We ran PBEsol on the point defect Li_Sn in trigonal SnB2O3F2 (space group #157) (1 in 8) (remark: doubtful: it includes the strain energy of another functional's geometry) and found that its substitution energy is 0.03 eV. When a (010)-oriented monoclinic IrCo5 surface (space group #8) (6.4 Å film) is calculated with SevenNet-0 (machine-learned potential), the surface energy is 2.65 J/m2. When a (001)-oriented orthorhombic La2Au surface (space group #62) (9.4 Å film) is calculated with HSE06, the work function is 2.44 eV. We ran r²SCAN+rVV10 on trigonal Ni2In3 (space group #164) and found that its DOS within ~0.2 eV of E_F is 0.314 states/eV per atom.